| compound | case | theory | remark | s-projected atomic spin population (PAW sphere) [electrons] | l = 1 projected spin population in the atom's PAW augmentation sphere [electrons] | d contribution to the atomic spin moment inside the PAW sphere [electrons] |
|---|---|---|---|---|---|---|
| a-InZnO (In:Zn = 1:3) | In atom (neighbours O at 2.09, 2.14, 2.20, 2.21 and 2.41 Å; nearest metal Zn at 3.12 Å; 2.09 Å from the defect) at an O vacancy (charge +1; the missing O was bonded to 2 In and 2 Zn; nearest metals Zn at 1.8 Å, In at 2.1 Å, Zn at 2.2 Å, In at 2.9 Å and Zn at 3.0 Å) | r2SCAN | a learned potential made the glass; it may ionize in a larger cell; this form is never the stable one in HSE06 | 0.038 | 0.030 | 0.009 |